Calculated properties

Formula; Space group; Case; Theory; Remark; Result
Ta4NbC4; I4/m; (001)-oriented surface, 4.4-Å-thick slab; DFT-LDA; doubtful: it includes the strain energy of another functional's geometry; surface formation energy 2.56 J m⁻²
Ta5Mo; P-3m1; W incorporated on the Mo sublattice (WMo), 1 out of 6; r²SCAN; -; "lattice constant a 4.633 Å; c 5.682 Å; mean dopant–neighbour distance over the 8 closest atoms 2.828 Å; relative change in volume per atom 0.017 %"
YAg8; I4/mmm; (101)-oriented surface, 7.6-Å-thick slab; SCAN+rVV10; doubtful; density of states within about 0.2 eV of the Fermi energy 0.479 states/eV per atom
SrRh2SiAs; I4mm; (100)-oriented surface, 6.2-Å-thick slab; HSE; -; density of states within about 0.2 eV of the Fermi energy 0.333 states/eV per atom
Hf2MnIr; P4/mmm; -; GGA-PBEsol; without LO-TO splitting; highest optical phonon frequency at Γ 230 cm-1
VGa2O4; Imma; neutral Ga vacancy (Vac_Ga) (4-fold site), calculated in a cell of 28 atoms; r²SCAN; -; "density of states within about 0.4 eV of the Fermi energy 0.216 states/eV per atom; total spin magnetic moment of the cell 0.093 Bohr magnetons; maximum atom-resolved spin moment 1.737 Bohr magnetons; degree of spin polarisation around E_F 8.50 %"
TaNb2MoCo8; Cm; neutral Co vacancy (VCo) (site 1 of 4), relative to the pure elements, supercell of 36 atoms; GGA-PBEsol; -; defect formation enthalpy ΔH_f 1.96 eV
Ti5NbIr6; Immm; -; GGA-PBEsol; -; B_0 255 GPa